Simulation summary

Lu3ScNb4Si4 (I4mm, no. 107) | HSE06 (remark: doubtful: it includes the strain energy of another functional's geometry) | energy of mixing from ScNbSi and LuNbSi in the P4/nmm structure: 4.116 meV/atom